Simulation summary

* Nb₂Ga₃Al₃ (#115), neutral Ga antisite on the Al site (GaAl) (next to 4 Al, 4 Ga and 4 Nb), 32-atom host supercell, chemical potentials taken from the elemental phases: BEEF-vdW formation energy E_f 0.31 eV